At the PBEsol (partly with r2SCAN force constants) + T-matrix and Boltzmann transport level, interstitial Ni in cubic BAs (space group F-43m) (neutral, 1e20 defects/cm³) (remark: the same calculation in r2SCAN missed its lab check) shows a mean phonon-defect scattering rate (1.5 THz) of 3.8 ns⁻¹, a mean phonon-defect scattering rate (2 THz) of 430 ns⁻¹, a mean phonon-defect scattering rate (3 THz) of 17 ns⁻¹, a mean phonon-defect scattering rate (4 THz) of 21 ns⁻¹, a mean phonon-defect scattering rate (6 THz) of 26 ns⁻¹ and a mean phonon-defect scattering rate (8 THz) of 29 ns⁻¹. At the rev-vdW-DF2//r2SCAN+rVV10 level, the etch step HF(g) → F (on 2 Sr) + H (on 1 O) (HF splitting its H-F bond, starting over Sr and O) on bare SrO-terminated tetragonal SrTiO3(001) (1.21 nm² cell) (remark: not checked against measurements) shows a reaction energy (from the separated reactants to the product) of -2.16 eV. At the DFT (LDA) level, anatase TiO2 co-doped with 1 Sr substituting for Ti and 2 interstitial H per 16 formula units (lowest arrangement found, stress-free, space group C2) (remark: not checked against measurements) shows a calculated band gap of 2.11 eV. According to ωB97M-V//ωB97X-D3(BJ), gaseous InF3 (name: indium trifluoride) has a In 5s share of the extra electron's orbital in the relaxed anion of 50 %, a F 2p share of the extra electron's orbital in the relaxed anion of 22 %, a In 5p share of the extra electron's orbital in the relaxed anion of 20 %, a share of the extra electron's orbital in the relaxed anion that lies outside the free atoms' occupied shells of 7 % and a root-mean-square radius of the extra electron's orbital in the relaxed anion of 1.8 Å. At the RPBE//rev-vdW-DF2 level, the reaction Ir(cod)(Cp)* + O* → Ir(Cp)* + cyclo[CH(O)CH2CH2CHCHCH2CH2CH]* on Ir(211) (cod: 1,5-cyclooctadiene) (remark: a much lower path may exist; only an estimate, as no saddle converged) shows an activation barrier from the separately adsorbed reactants of 5.09 eV. At the HSE06 ΔSCF on r2SCAN+rVV10 geometries level, a Br atom (bonded to Al) of intact adsorbed AlBr3 on α-cristobalite SiO2(101) surface with 4.9 single silanol groups per nm² (coverage 0.61 per nm²) (remark: not checked against measurements) shows a core-level Br 3d5/2 binding-energy shift (relative to Br bonded to Al in gaseous AlBr3) of -1.54 eV. At the DFT (r2SCAN) level, a Ga atom (bonded to 4 O; to 5 O without the defect; 2.05 Å from the defect) at an O vacancy (charge +2; the missing O was bonded to 3 Ga; nearest metals Ga at 2.0 Å, Ga at 2.1 Å, Ga at 2.2 Å, Ga at 2.9 Å and Ga at 3.5 Å) in amorphous indium gallium zinc oxide with an atomic ratio of In:Ga:Zn = 1:4:1 (remark: such values missed their lab check; a learned potential made the glass; includes a lasting rearrangement of the glass; the sign means little, as η is near 1) shows a quadrupole coupling C_Q of ⁷¹Ga of 20.0 MHz and a field-gradient asymmetry η of 0.93. At the LAK on r2SCAN geometries level, SiC (polytype 3C, space group F-43m, dopant Ga, Si-site dopant occupancy 3.7%, concentration 1.8×10²¹ cm⁻³) (periodic array of neutral dopants, at the undoped r2SCAN lattice, no spin-orbit coupling) (remark: not checked against measurements) shows a shift on doping of the lowest level into which the valence band edge splits of -0.395 eV, a spectral weight of the lowest level into which the valence band edge splits of 23 %, a shift on doping of the second-lowest level into which the valence band edge splits of 0.219 eV and a spectral weight of the second-lowest level into which the valence band edge splits of 75 %. At the HSE06-D3(BJ) on r2SCAN+rVV10 geometries level, a parallel bilayer of H-MoTe2 in AbA AbA stacking (at +1% biaxial strain, sites lettered from the bottom, anions in capitals) (remark: not checked against measurements; sensitive to the layer spacing, which this method didn't relax) shows an energy relative to AbA BcB stacking of 187.55 meV per unit cell. At the DD-PBE0 on HSE06 geometries level, C_{O} in α-Al2O3 (charge +1, spin 1/2, about C1 symmetry, nucleus: O with 4 Al at 1.84 to 2.17 Å, 2.51 Å from the atom with the most spin) (remark: this charge is never the stable one) shows an isotropic ¹⁷O hyperfine coupling a of -31.3 MHz, an axial ¹⁷O hyperfine coupling b (A∥ = a + 2b) of -9.49 MHz, a quadrupole coupling eQVzz/h of ¹⁷O of 2.15 MHz and a net spin on the atom (in its Voronoi cell) of 0.058 electrons. At the DFT (r2SCAN) level, a Zn atom (bonded to 4 O; 3.33 Å from the defect) at an O vacancy holding one H (charge -1; as H on metal; the missing O was bonded to 1 Ga and 3 Zn; nearest metals Zn at 1.4 Å, Zn at 1.9 Å, Zn at 2.0 Å, Ga at 2.3 Å and Zn at 3.3 Å) in non-crystalline Ga-Zn oxide of metal composition Ga:Zn = 1:5 (remark: not checked against measurements; a learned potential made the glass; it may ionize in a larger cell; metals trap two of the electrons, and in HSE06 such forms are almost never as stable as charge +1; without the cell's charged background, about 0.2 eV higher per unit of positive charge; with the core hole its sign may differ) shows an initial-state Zn 1s binding-energy shift (relative to its element's mean in the defect-free film) of -0.19 eV and an initial-state Zn 1s binding-energy shift (relative to the same atom without the defect) of 0.06 eV. At the HISS level, H interstitial in amorphous In-Ga-Zn-O (In:Ga:Zn = 3:1:2) (168-atom sample no. 6) (remark: a learned potential made the glass; the activation energy is too high, to judge by measurements; the highest saddle's energy is only estimated; corrected for the glass's own relaxation) shows a long-range migration barrier from the deepest site (charge +1) of 1.25 eV. According to DFT (r2SCAN), an O atom (bonded to 3 In and 1 Zn; 3.38 Å from the defect) at an O vacancy (charge 0; the missing O was bonded to 2 Ga and 1 Zn; nearest metals Ga at 1.5 Å, Ga at 1.6 Å, Zn at 1.9 Å, Zn at 3.1 Å and Ga at 3.7 Å) in low-density amorphous InGaZnO4 (5.24 g/cm³) (remark: not checked against measurements; a learned potential made the glass; with the core hole its sign may differ) has an initial-state O 1s binding-energy shift (relative to its element's mean in the defect-free film) of 0.18 eV and an initial-state O 1s binding-energy shift (relative to the same atom without the defect) of 0.01 eV. According to r2SCAN+rVV10, monoclinic (P21/c) HfO2 with Sc on 6.25% of the cation sites and compensating vacancies on 1.56% of the O sites (clamped to the polar phase's (111) plane at -3% biaxial strain, in its own lowest orientation, one quasi-random Hf30Sc2O63 cell) (remark: the monoclinic phase is strongly distorted) has an effective coordination number of Sc of 5.7, a mean bond length of Sc of 2.094 Å, an effective coordination number of Hf of 6.4, a mean bond length of Hf of 2.106 Å, an effective coordination number of O of 3.3 and a mean bond length of O of 2.109 Å. According to r2SCAN + a Boltzmann size-effect model, hcp Mg ((10-10) top surface, current in that plane and perpendicular to [-12-10], single crystal with fully diffuse surfaces) has a thin-film resistivity at 295 K (5 nm thick) of 10.2 μΩ cm, a thin-film resistivity at 295 K (10 nm thick) of 7.22 μΩ cm and a thin-film resistivity at 295 K (20 nm thick) of 5.49 μΩ cm. According to r2SCAN-D4//ωB97X-D3(BJ), the gas-phase protolysis Ti(N(CH3)2)4 + N2H4 → Ti(N(CH3)2)3(NH2NH) + HN(CH3)2 (remark: the same calculation in ωB97M-V missed its lab check on activation energies) has an activation enthalpy at 298 K (from separated reactants, singlet path) of 19.0 kJ/mol.